Computed values

formula	theory	remark	single-path rate of adatom descent at the step via atomic exchange at 25 °C [s⁻¹]	single-path rate of adatom descent at the step via atomic exchange at 100 °C [s⁻¹]	single-path rate of adatom descent at the step via atomic exchange at 250 °C [s⁻¹]	single-path rate of adatom descent at the step via atomic exchange at 400 °C [s⁻¹]
a single Ru adatom at a close-packed step of Pd(100)	transition-state theory on PBEsol	the same calculation in r2SCAN+rVV10 missed its lab check on barriers; the adatom is metastable, as it's lower once it enters or rearranges the surface; the prefactor is assumed, and may be tenfold off	4.4e+06	6.6e+07	1.5e+09	8.1e+09
Nb/Ag(100), single adatom at a close-packed step	transition-state theory on RPBE with r2SCAN+rVV10's prefactor	the same calculation in r2SCAN+rVV10 missed its lab check on barriers; the adatom is metastable, as it's lower once it enters or rearranges the surface; the prefactor is assumed, and may be tenfold off	3.9e+08	2.3e+09	1.8e+10	5.6e+10